Calculations on the (11-20) surface of CrTiSiN (R3m, rhombohedral) (5.8 Å slab) with DFT (PBEsol) yield a γ_surf of 2.02 J/m2.
Calculations on a neutral Se-on-Mo antisite defect (next to 3 S and 3 Te) in ordered MoSSe0.5Te0.5 (P3m1, trigonal) (24 atoms per supercell, pure elements as reference) with r2SCAN+D3(BJ) yield a ΔEf of 4.86 eV.
With DSH, we obtain for LiFeAl2O6 (C2/m, monoclinic) (remark: not the ground state) a maximum atom-resolved spin moment of 3.674 μ_B.
Calculations on a (001)-cut slab of Mg3PdIn (ca. 9 Å thick, in the ordered crystal's own setting, outermost In sites occupied by Tl) with DFT (PBEsol) yield a WF of 3.96 eV.
Calculations on an ultrathin sheet of WSnS2Se2 (Cm, monoclinic) (1L nanosheet) with HSE06 hybrid DFT yield a calculated band gap of 0.00 eV.
With r2SCAN+rVV10, we obtain for the (1 0 1) surface of Ti4Fe5Ga (P4/mmm, tetragonal) (11.4 Å slab) (remark: doubtful) a WF of 3.90 eV.
With HSE06+D3(BJ), we obtain for P at the S position (site 4 of 4) in ordered PtS0.8Se0.6Te0.6 (P1, triclinic) (1 in every 8 substituted) a DOS within ~0.4 eV of EF of 0.136 states/eV per atom.
With DFT (PBEsol), we obtain for Fe at the Ni position in K2PdNiH6 (P-3m1, trigonal) (1 in every 6 substituted) a DOS within ~0.4 eV of EF of 0.154 states/eV per atom, a spin polarisation in the vicinity of the Fermi level of -24.93 %, a cell spin magnetic moment of 1.744 μ_B and a maximum atom-resolved spin moment of 1.113 μ_B.
Calculations on the (0 1 0) surface of Ru2CuAl3 (Cmmm, orthorhombic) (12.5 Å slab) with r2SCAN meta-GGA yield a DOS within ~0.2 eV of EF of 0.339 states/eV per atom.
With DFT (PBEsol), we obtain for Sr at the La position in CaLa2CoBi (P2/m, monoclinic) (1 in every 12 substituted) an energy of substitution of 0.56 eV.
With HSE06 hybrid DFT, we obtain for the (1 0 0) surface of Pt4Ni3Sn (I4/mmm, tetragonal) (7.8 Å slab) (remark: doubtful: the cells may be in different spin or electronic states, so their differences needn't come from the stated change) a DOS within ~0.2 eV of EF of 0.322 states/eV per atom, a spin polarisation in the vicinity of the Fermi level of -3.89 % and a maximum atom-resolved spin moment of 1.353 μ_B.
With r2SCAN+SOC, we obtain for LaCuPdSb2 (Cmme, orthorhombic) a DOS within ~0.4 eV of EF of 0.396 states/eV per atom.
Calculations on a neutral O interstitial in V4Cr3Ru (Pmmm) (32-atom cell, from the pure elements) with HSE06 hybrid DFT (remark: doubtful: it includes the strain energy of another functional's geometry) yield a ΔEf of -2.75 eV.
Calculations on a neutral Mo-on-Mg antisite defect in MgZr2Mo (P4/mmm, tetragonal) (32 atoms per supercell, pure elements as reference) with r2SCAN meta-GGA yield a ΔEf of 0.72 eV.
With DFT (PBEsol), we obtain for Co at the Ag position in Ag3NO3Se (R3c, rhombohedral) (1 in every 12 substituted) (remark: doubtful: the moment doesn't fit the electron count, so bands are partly filled on this k-mesh) a calculated highest occupied to lowest unoccupied eigenvalue gap of 0.000 eV.
With DFT-LDA, we obtain for Pb at the Sn position (site 1 of 2) in ordered Cd0.75Hg0.25SnTe2 (C2/m, monoclinic) (1 in every 8 substituted) (remark: doubtful: it includes the strain energy of another functional's geometry) an energy of substitution of -0.14 eV.